Computed values

crystal	system	method	remark	energy of reaction (final minus initial state) [eV]
SiO2 on strained Si0.5Ge0.5(001), lattice-matched in-plane to Si	Si dangling bond (backed by two Si and one Ge, a model of the Pb1 centre) near the interface, 1.0 Å into the Si0.5Ge0.5 from interface 1, total charge 0, reaction: Si• + HF → Si-F + H	HISS	one path at one site in one model; the released atom ends up bonded, not free; not checked against measurements	0.31
a Si dangling bond (backed by two Si and one O) near the interface of HfO2 on Si(001)	0.6 Å into the Si from interface 2, the lower (001) face of Si against HfO2, total charge 0, reaction: among the atoms of Si-F + H2O, a step that breaks Si-F, Hf-O, O-Hf, Hf-O and O-H and forms Si-O, O-Hf, O-H, Hf-F and Hf-O	DFT-r2SCAN	one path at one site in one model; an end point may not be fully relaxed; the products have a lower arrangement; not checked against measurements	1.39
Ga dangling bond back-bonded to three N atoms near the interface of SiO2 on the polar faces of Al0.25Ga0.75N	0.6 Å into the Al0.25Ga0.75N from interface 1, the metal face, (0001), of Al0.25Ga0.75N against SiO2, total charge 0, reaction: among the atoms of Ga-H + H′2, a step that breaks Ga-H and H-H and forms Ga-O and H-H	DFT-HSE06	one path at one site in one model; the H2 is bound to the site; the products have a lower arrangement; not checked against measurements	0.52
an N dangling bond (backed by two Si) near the interface of Si3N4 on the polar faces of Al0.25Ga0.75N	4.8 Å into the amorphous Si3N4 from interface 2, the N face, (000-1), of Al0.25Ga0.75N against Si3N4, total charge 0, reaction: N-H + H′2 → N-H′ + HH′	DFT-r2SCAN	one path at one site in one model; not checked against measurements	0.00
polar-face SiO2/4H-SiC interface with a hollow-site C adatom dangling bond backed by three Si (model 3)	0.5 Å into the amorphous SiO2 from interface 1, the Si face, (0001), of 4H-SiC against SiO2, total charge 0, reaction: C• + H2 → C-H + H	LC-ωPBE	one path at one site in one model; the reactants have a lower arrangement; the products have a lower arrangement; the same calculation in HSE06 missed its lab check	-0.42
dangling bond of Ge3≡Ge• type near the Ge(001)/GeO2 interface	1.5 Å into the Ge from interface 2, total charge 0, reaction: Ge• + HCl → Ge-Cl + H	HISS	one path at one site in one model; the released atom ends up bonded, not free; an end point may not be fully relaxed; the path dips below its start; the reactants have a lower arrangement; not checked against measurements	0.09
oxygen vacancy (V_O) in the vicinity of the SiO2/Si(001) interface	5.9 Å into the amorphous SiO2 from interface 1, total charge 0, reaction: Si-Si + a free H atom → Si• + H-Si, or a bridge of H	RPBE	one path at one site in one model; not checked against measurements	-0.81